Computed values

1. five-layered modulated Ni₂MnGa martensite (space group C2/m): r2SCAN average volume per atom 12.0 Å3/atom
2. DyNpPo₄ (space group Imm2): r2SCAN+rVV10 average volume per atom 33.4 Å3/atom
3. Ni₂GeF₈ (space group C2/m): r2SCAN+U average volume per atom 11.1 Å3/atom
4. Ta4Ni2C (space group Fd-3m): r2SCAN average volume per atom 14.0 Å3/atom
5. Na3OsCl8 (space group C222): r2SCAN+rVV10 average volume per atom 26.4 Å3/atom
6. Ba₈Ge₂P (space group C2/m): r2SCAN average volume per atom 42.1 Å3/atom
7. Au₄Al₃Sn (space group Pmm2): r2SCAN average volume per atom 18.2 Å3/atom
8. KNaReCl₆ (space group P-31c): r2SCAN+rVV10 average volume per atom 27.9 Å3/atom
9. FrLi5(BO3)2 (space group C2/c): r2SCAN average volume per atom 11.8 Å3/atom
10. Cu3MgMn4O12 (space group Im-3): r2SCAN+U average volume per atom 9.2 Å3/atom
11. Ba₁₂Pd₅O₂ (space group C2/m): r2SCAN average volume per atom 36.6 Å3/atom
12. Rb₂CePaTe₄ (space group P2/m): r2SCAN+rVV10 average volume per atom 38.8 Å3/atom
13. CaMg₃Br₈ (space group R-3m): r2SCAN+rVV10 average volume per atom 28.0 Å3/atom
14. KLi₂Ga₂Ge₂ (space group R-3m): r2SCAN average volume per atom 20.6 Å3/atom
15. NiTeO₃ (space group Pnma): r2SCAN+U average volume per atom 11.7 Å3/atom
16. Ti₁₃O₂₂ (space group P-1): r2SCAN+U average volume per atom 11.9 Å3/atom
17. C₉H₁₀N₄O₃ (space group P-1): r2SCAN+rVV10 average volume per atom 9.0 Å3/atom
18. PbLaInCl₆ (space group P-31c): r2SCAN+rVV10 average volume per atom 33.6 Å3/atom
19. Ca₄Nb₂O₉ (space group P2₁/c): r2SCAN average volume per atom 12.8 Å3/atom
20. Ag7Zn5In (space group Imm2): r2SCAN average volume per atom 16.8 Å3/atom
21. Pd₂Cu₄Au₅ (space group P-1): r2SCAN average volume per atom 15.0 Å3/atom
22. Sc₂CoIr₅B₂ (space group P4/mbm): r2SCAN average volume per atom 13.2 Å3/atom
23. RhAuZn4 (space group Immm): r2SCAN average volume per atom 14.2 Å3/atom
24. CuRe₂(NH₃)₄O₈ (space group P-1): r2SCAN+rVV10 average volume per atom 10.1 Å3/atom